Calculated properties

## Al(CH3)F2 adsorbed on the W(110) surface
rev-vdW-DF2 results
remark: some starts fell apart, so it may be short-lived
shortest Al–W bond length between adsorbate and surface: 2.76 Å
shortest F–W bond length between adsorbate and surface: 2.21 Å
Al-C bond length of the adsorbed species: 1.95 Å
C-H bond length of the adsorbed species: 1.10 Å
Al-F bond length of the adsorbed species: 1.79 Å